DFT results

The reaction Ru(EtCp)2 → RuC14H17* + H* (Ru(EtCp)2 = bis(ethylcyclopentadienyl)ruthenium) at a full inhibitor layer of aniline (bound by aniline → C6H6N* + H*; 1.4 per nm²), less one molecule per cell, on dried amorphous SiO2, with strained, exposed Si and 1.4 free OH per nm² (1.45 nm² cell, gas at 10 Pa) was studied in transition-state theory on ωB97M-V//r2SCAN+rVV10 (remark: not checked against measurements; an unconfirmed saddle; crowded by its periodic images; one patch of a glass that a learned potential made; the slab has a lower form; with estimated vibrations), where its log10 of the site-normalised net rate (s⁻¹) at 150 °C, parallel reactions not considered equals -1.3, its log10 of the site-normalised net rate (s⁻¹) at 250 °C, parallel reactions not considered equals -1.7 and its log10 of the site-normalised net rate (s⁻¹) at 350 °C, parallel reactions not considered equals -1.9.
The reaction Hf(NMe2)4 → HfC8H24N4(H)* (in which the surface's O-H bond parts, with what it took from the surface in brackets; Hf(NMe2)4 = tetrakis(dimethylamido)hafnium) at a full inhibitor layer of pinacolborane (bound by HBpin + H* → BC6H12O2* + H2; 3.3 per nm²) on amorphous HfO2 with 6.7 OH per nm² (1.19 nm² cell, gas at 10 Pa) was studied in transition-state theory on rev-vdW-DF2//r2SCAN+rVV10 (remark: not checked against measurements; a higher saddle may lie on the way; one patch of a glass that a learned potential made; the product can fall back, so it assumes a further step that takes 1 s; with estimated vibrations), where its log10 of the site-normalised net rate (s⁻¹) at 150 °C, parallel reactions not considered equals -42.2, its log10 of the site-normalised net rate (s⁻¹) at 250 °C, parallel reactions not considered equals -38.1 and its log10 of the site-normalised net rate (s⁻¹) at 350 °C, parallel reactions not considered equals -35.3.
The reaction Ru-[C4H10Si]* + HfCl4 → Ru-HfCl3* + [C4H10Si]Cl at a full inhibitor layer of butylsilane (bound by SiH3(nBu) → SiC4H10* + H2; 6.3 per nm²) on pristine Ru(0001) (cell footprint 1.57 nm², gas pressure set to 10 Pa) was studied in transition-state theory on r2SCAN+rVV10 (remark: not checked against measurements; from a constrained structure, not a true saddle; the final products' energy is unknown; the reference layer relaxed to a lower form; with estimated vibrations), where its log10 of the site-normalised net rate (s⁻¹) at 150 °C, parallel reactions not considered equals -57.5, its log10 of the site-normalised net rate (s⁻¹) at 250 °C, parallel reactions not considered equals -46.6 and its log10 of the site-normalised net rate (s⁻¹) at 350 °C, parallel reactions not considered equals -39.2.
Within transition-state theory on rev-vdW-DF2//r2SCAN+rVV10, the reaction SiMe2(C2H4CF3)(NMe2) → SiMe2(C2H4CF3)* + NMe2* (SiMe2(C2H4CF3)(NMe2) = (dimethylamino)dimethyl(3,3,3-trifluoropropyl)silane) on bare TiN(100) (1.16 nm² cell, gas at 10 Pa) (remark: this method missed its lab check on sticking probabilities; the product can fall back, so it assumes a further step that takes 1 s; with estimated vibrations) is found to have a log10 of the site-normalised net rate (s⁻¹) at 150 °C, parallel reactions not considered of -13.0, a log10 of the site-normalised net rate (s⁻¹) at 250 °C, parallel reactions not considered of -13.9, a log10 of the site-normalised net rate (s⁻¹) at 350 °C, parallel reactions not considered of -14.5 and a log10 of the site-normalised net rate (s⁻¹) at 450 °C, parallel reactions not considered of -14.8.
Within transition-state theory on rev-vdW-DF2//r2SCAN+rVV10, the reaction HfCp2Cl2 → C10H9Cl2Hf* + H* (by C-H scission; HfCp2Cl2 = dichlorobis(cyclopentadienyl)hafnium) at a full inhibitor layer of butanethiol (bound by BuSH → C4H9S* + ½ H2; 6.1 per nm²) on bare W(110) (1.48 nm² cell, gas at 10 Pa) (remark: not checked against measurements; from a constrained structure, not a true saddle; the final products' energy is unknown; the inhibitors move aside, over an unknown barrier; with estimated vibrations) is found to have a log10 of the site-normalised net rate (s⁻¹) at 150 °C, parallel reactions not considered of -83.1, a log10 of the site-normalised net rate (s⁻¹) at 250 °C, parallel reactions not considered of -67.6 and a log10 of the site-normalised net rate (s⁻¹) at 350 °C, parallel reactions not considered of -57.0.
Within transition-state theory on optB88-vdW//r2SCAN+rVV10, the reaction [CH3O3S]* + Ru(tmm)(CO)3 → [CH3O3S]Ru(tmm)(CO)2* + CO (Ru(tmm)(CO)3 = tricarbonyl(trimethylenemethane)ruthenium) at a full inhibitor layer of methanesulfonic acid (bound by MeSO3H → CH3SO3* + ½ H2; 5.4 per nm²), less one molecule per cell, on bare Cu(111) (1.48 nm² cell, gas at 10 Pa) (remark: not checked against measurements; the reference layer relaxed to a lower form; with estimated vibrations) is found to have a log10 of the site-normalised net rate (s⁻¹) at 150 °C, parallel reactions not considered of -13.4, a log10 of the site-normalised net rate (s⁻¹) at 250 °C, parallel reactions not considered of -11.1 and a log10 of the site-normalised net rate (s⁻¹) at 350 °C, parallel reactions not considered of -9.4.